When SnSi$_4$C$_2$Ge$_3$ in #8 (uniaxially strained by -1% along [001]) is calculated with PET-OMat-S (machine-learned potential), the strain energy E$_s$ is 1.050 meV/atom and the σ$_{uniaxial}$ (tensile > 0) is -1.936 GPa.